SrCaLaTaO6 (#8) was studied in SevenNet-0 (machine-learned potential), where its lowest zone-center optical phonon frequency (negative if imaginary) equals 41.61 cm⁻¹.
Zr3S2Se4 (#164) was studied in r2SCAN+D3(BJ), where its lowest zone-center optical phonon frequency (negative if imaginary) equals 22.51 cm⁻¹.
Within DFT-r2SCAN, L12 Pt3Sn is found to have a lowest zone-center optical phonon frequency (negative if imaginary) of 86.96 cm⁻¹.
Ni5Sn (#65) was studied in DFT-r2SCAN, where its lowest zone-center optical phonon frequency (negative if imaginary) equals 137.2 cm⁻¹.
PbBi2TiO6 (#146) was studied in DFT-PBEsol, where its lowest zone-center optical phonon frequency (negative if imaginary) equals 76.27 cm⁻¹, its mean electronic dielectric constant ε∞ equals 7.589, its mean long-wavelength refractive index equals 2.755 and its birefringence (ne − no) equals -0.225.
Within DFT-r2SCAN, MgTaRu2 (#225) is found to have a lowest zone-center optical phonon frequency (negative if imaginary) of 152.5 cm⁻¹.
Hf2InN (#166) was studied in SOGGA, where its lowest zone-center optical phonon frequency (negative if imaginary) equals 85.89 cm⁻¹.
CoPSe (P213) (on the lattice of RhPSe) was studied in vdW-DF2, where its lowest zone-center optical phonon frequency (negative if imaginary) equals 122.2 cm⁻¹.
RbHS (#160) (at 3 GPa) was studied in DFT-PBEsol, where its lowest zone-center optical phonon frequency (negative if imaginary) equals 110.8 cm⁻¹, its mean electronic dielectric constant ε∞ equals 3.274, its mean long-wavelength refractive index equals 1.809 and its birefringence (ne − no) equals -0.074.
Within DFT-PBEsol, TiTaGe (#59) is found to have a lowest zone-center optical phonon frequency (negative if imaginary) of 102.3 cm⁻¹, an electron-phonon coupling constant λ of 0.403 and an electronic mean free path ℓ at 300 K of 5.254 nm.
Within DFT-HSE06, VPt3 (Pm-3m) (+1.5% uniaxial strain along [001]) is found to have a lowest zone-center optical phonon frequency (negative if imaginary) of 116.0 cm⁻¹.
Ru5Ga (#65) was studied in DFT-PBEsol, where its lowest zone-center optical phonon frequency (negative if imaginary) equals 67.20 cm⁻¹.